First-principles data

IrFCl + F⁺ + 2e⁻ channel in the electron ionization of gas-phase IrF₂Cl / CCSD(T)//ωB97X-D3(BJ) (remark: not checked against measurements) / thermodynamic energy threshold E_thr at 0 K: 20.58 eV